ScGeTe<sub>3</sub> [P2<sub>1</sub>/m], two-dimensional structure, 1 layer | TM | density of states N(E) averaged over approximately E<sub>F</sub> ± 0.2 eV 0.373 states/eV per atom
VW<sub>2</sub>CN<sub>2</sub> [P-6m2] | MACE-MPA-0 (machine-learned potential) | elastic stiffness coefficient c<sub>44</sub> 104.2 GPa | Poisson's ratio from the Hill-averaged bulk and shear moduli 0.323 | polycrystalline longitudinal sound velocity 6.257 km/s | polycrystalline shear wave velocity 3.197 km/s | Debye temperature derived from elastic moduli 502.0 K
Ba<sub>2</sub>Pt<sub>6</sub>AlP [R-3m], neutral Al antisite on the Pt site (Al<sub>Pt</sub>), 30-atom cell | GGA-PBEsol | density of states N(E) averaged over approximately E<sub>F</sub> ± 0.4 eV 0.395 states/eV per atom
GaAl<sub>3</sub>Sb<sub>4</sub> [I-42m], neutral Al monovacancy (V<sub>Al</sub>) (site 2 of 2), 32-atom cell, from the pure elements | MACE-MPA-0 (machine-learned potential) | E<sub>f</sub> 1.6 eV
Zn<sub>4</sub>As<sub>2</sub>Se [Cmcm], Al substitutional on Zn (Al<sub>Zn</sub>) (4-fold site), 1 in 16 | HSE06 | theoretical largest gap near E<sub>F</sub> 1.099 eV | theoretical energy gap between occupied and unoccupied states 0.000 eV
SFRO (Sr<sub>2</sub>FeReO<sub>6</sub>) [I4/m] | BLYP (remark: doubtful) | density of states N(E) averaged over approximately E<sub>F</sub> ± 0.2 eV 0.247 states/eV per atom | spin polarisation of the electronic states near the Fermi level -96.75 % | maximum atom-resolved spin moment 3.569 Bohr magnetons
MgPbSnS<sub>3</sub> [P3m1] | SCAN+rVV10 (remark: doubtful: the gap is so narrow that the bands may be inverted) | electron band mass 0.30 m_0
IST (In<sub>3</sub>SbTe<sub>2</sub>) [P-3m1], (10-10) surface plane, 14.9 Å film | r²SCAN | density of states N(E) averaged over approximately E<sub>F</sub> ± 0.2 eV 0.300 states/eV per atom
Co<sub>2</sub>Pd<sub>3</sub>Ni<sub>4</sub> [C2/m], (001) surface plane, 5.5 Å film | GGA-PBEsol | density of states N(E) averaged over approximately E<sub>F</sub> ± 0.2 eV 1.294 states/eV per atom | spin polarisation of the electronic states near the Fermi level -70.23 % | maximum atom-resolved spin moment 2.046 Bohr magnetons
Ba5SbP2 [Fmmm], neutral P vacancy, 32-atom cell, from the pure elements | GGA-PBEsol | E<sub>f</sub> 3.1 eV
Ca<sub>2</sub>MgTeS<sub>2</sub> [Immm] | r²SCAN | formation energy -1.9 eV per atom
nitinol (TiNi) [Cmcm] | GGA-PBEsol | formation energy -0.4 eV per atom; vs expt.: TiNi (phase not stated): formation enthalpy = -15.9 kcal/mol (298 K)
Ti<sub>2</sub>Ag<sub>5</sub> [I4/mmm] | r²SCAN | density of states N(E) averaged over approximately E<sub>F</sub> ± 0.2 eV 0.350 states/eV per atom
PuPb2 [I41/amd], neutral C interstitial, 24-atom cell, Pb-rich | GGA-PBEsol | E<sub>f</sub> 1.4 eV
Y<sub>3</sub>Pd<sub>2</sub>Zn [P4/mmm], Co substitutional on Pd (Co<sub>Pd</sub>), 1 in 8 | HSE06 | density of states N(E) averaged over approximately E<sub>F</sub> ± 0.4 eV 0.553 states/eV per atom
CaRh<sub>2</sub>GaGe [P4/nmm] | r²SCAN | cell volume per atom 18 Å^3/atom
InAl<sub>3</sub>P<sub>3</sub>Sb [R3m], (11-20) surface plane, 4.1 Å film | optPBE-vdW | CBM depth below vacuum 3.8 eV
YZnGa<sub>3</sub> [I4mm] | N12 | density of states N(E) averaged over approximately E<sub>F</sub> ± 0.2 eV 0.236 states/eV per atom
Cu6BiSbSe8 [Amm2] | r²SCAN | mean interatomic distance between bismuth and its 4 nearest neighbouring atoms 2.802 Å
w-BN [P63mc], Cl substituting for N, 4.17% Cl | HSE06 (remark: doubtful: the cell's symmetry or starting geometry may have kept it from a lower structure) | theoretical largest gap near E<sub>F</sub> 4.632 eV | theoretical energy gap between occupied and unoccupied states 0.028 eV | cell spin magnetic moment 2 Bohr magnetons | maximum atom-resolved spin moment 0.203 Bohr magnetons; vs expt.: undoped BN (h-BN, P63/mmc): band gap = 5.97 eV (approximate)
BaRh<sub>2</sub>P<sub>2</sub> [I4/mmm], neutral Rh antisite on the P site (Rh<sub>P</sub>), 25-atom cell | HSE06 | density of states N(E) averaged over approximately E<sub>F</sub> ± 0.4 eV 0.297 states/eV per atom
uranium borocarbide (UBC) [Cmcm], (100) surface plane, 5.4 Å film | GGA-PBEsol | density of states N(E) averaged over approximately E<sub>F</sub> ± 0.2 eV 1.391 states/eV per atom
V<sub>5</sub>Cr<sub>4</sub>Ni [P4/mmm], (101) surface plane, 5.7 Å film | HISS | density of states N(E) averaged over approximately E<sub>F</sub> ± 0.2 eV 0.580 states/eV per atom
SrCaSi [P31m], neutral Sr-on-Ca antisite, 27-atom cell | GGA-PBEsol | mean outward relaxation of the nearest neighbours around the defect 0.036 Å | displacement d<sub>max</sub> of the most displaced host atom 0.071 Å
AgCuAl2Te4 [I-42m], (100) surface, 6.1 Å film | HSE06 | ionization energy 5.6 eV
gold (Au) [Im-3m], (311) surface plane, 9.3 Å film | r²SCAN | surface energy 0.9 J/m²; vs expt.: Au (Fm-3m): mean surface energy = 1.4 J/m² (solid-vapor)
RbAuCdS2 [Pcca], (001) surface, 13.9 Å film | HSE06 | CBM depth below vacuum 2.7 eV
Hf<sub>5</sub>Ge<sub>3</sub> [P6<sub>3</sub>/mcm], Mg substitutional on Hf (Mg<sub>Hf</sub>) (15-fold site), 1 in 20 | r²SCAN+SOC (remark: doubtful: it includes the strain energy of another functional's geometry) | energy of substitution 1.1 eV
Sb<sub>6</sub>S<sub>4</sub>Te<sub>5</sub> [C2/m], two-dimensional structure, 2 layers | r²SCAN+D3(BJ) | CBM depth below vacuum 4.7 eV
GaAl<sub>7</sub>N<sub>8</sub> [Amm2], neutral Ga monovacancy (V<sub>Ga</sub>), 64-atom cell, from the pure elements | r²SCAN | E<sub>f</sub> 6.4 eV
CrNi<sub>5</sub> [P4/mmm], (101) surface plane, 9.5 Å film | HSE12 (remark: doubtful: it includes the strain energy of another functional's geometry) | surface energy 0.7 J/m²
RbTiSe<sub>2</sub>, (001)-oriented film, about 8 Å thick (on the ordered crystal's own axes) | HSE06 | maximum atom-resolved spin moment 0.839 Bohr magnetons